Computed values

## PNF2 (space group Cmc21)
r2SCAN and r2SCAN+rVV10 results
static permittivity: 3.5

## CuBaP (space group P-6m2)
DFT-r2SCAN results
static permittivity: 19.1

## Zn2MgS3 (space group Imm2)
DFT-r2SCAN results
static permittivity: 7.8

## SmBO3 (space group P-1)
DFT-r2SCAN results
static permittivity: 11.6
experiment: SmBO3 (phase not stated): static permittivity 9.3 (ceramic, microwave frequency)

## BaAg2SnF8 (space group P2/m)
DFT-r2SCAN results
static permittivity: 8.4

## Ga5As3Se3 (space group Pmm2)
r2SCAN and r2SCAN+rVV10 results
static permittivity: 11.8

## alpha-CsSO2F
DFT-r2SCAN results
static permittivity: 5.5

## Sn3S4 (space group C2/m)
r2SCAN and r2SCAN+rVV10 results
static permittivity: 36.7